Q: What does r²SCAN+rVV10 give for the Cd2Ge2AsP3 (3 1 -1) surface in No. 5?
A: The γ_surf is 0.90 J/m².

Q: What does DFT-r2SCAN give for the Ca8Y (3 0 1) surface in No. 139?
A: The γ_surf is 0.49 J/m².

Task: estimate the r²SCAN+rVV10 result for the wurtzite AlN (11-20) surface in No. 186.
Answer: γ_surf 2.71 J/m²

Task: estimate the DFT-r2SCAN result for the Zn2In2O5 (01-12) surface in No. 160 (remark: may be polar).
Answer: γ_surf 1.02 J/m²

Q: What does DFT (LDA) give for the La2Ir2Si (1 1 -1) surface in No. 15?
A: The γ_surf is 1.18 J/m².

Q: What does DFT (LDA) give for the TiNb7 (1 1 2) surface in No. 139?
A: The γ_surf is 2.51 J/m².

Task: estimate the DFT-r2SCAN result for the Y7IrV8O32 (0 0 1) surface in No. 82.
Answer: γ_surf 0.50 J/m²

Q: What does DFT-r2SCAN give for the Lu17Al6MoO36 (0 1 -1) surface in No. 1 (remark: may be polar)?
A: The γ_surf is 1.73 J/m².

Task: estimate the DFT-r2SCAN result for the (11-22) surface of U2Al in P6/mmm.
Answer: γ_surf 1.51 J/m²

Q: What does DFT-r2SCAN give for the marcasite-type RuN2 (1 1 0) surface?
A: The γ_surf is 1.38 J/m².

Q: What does DFT-r2SCAN give for the (203) surface of MnFe2Ga3 in P4/mmm?
A: The γ_surf is 1.38 J/m².

Q: What does r²SCAN+rVV10 give for the (110) surface of In3GaSb4 in P-43m?
A: The γ_surf is 0.57 J/m².

Q: What does DFT-r2SCAN give for the Y8Sc7SbO24 (2 0 -3) surface in No. 2?
A: The γ_surf is 1.17 J/m².

Q: What does DFT-r2SCAN give for the GdLu3O6 (1 0 0) surface in No. 73?
A: The γ_surf is 1.85 J/m².

Task: estimate the DFT-r2SCAN result for the (112) surface of Hf4Re3Al in Pmmm.
Answer: γ_surf 2.52 J/m²

Q: What does r²SCAN+rVV10 give for the CuHg2AlSe4 (1 0 2) surface in No. 82?
A: The γ_surf is 0.47 J/m².